Computed values

* ordered In$_{0.75}$Al$_{0.25}$As (space group P$\bar{4}$3m, cubic), point defect $\mathrm{Ti_{Al}}$, an ordered alloy: HSE06 distance from the Ti atom to its nearest neighbour, As (charge +1) 2.48 Å, displacement of the Ti atom from the lattice site (charge +1) 0.01 Å, distance from the Ti atom to its nearest neighbour, As (charge 0) 2.54 Å, displacement of the Ti atom from the lattice site (charge 0) 0.01 Å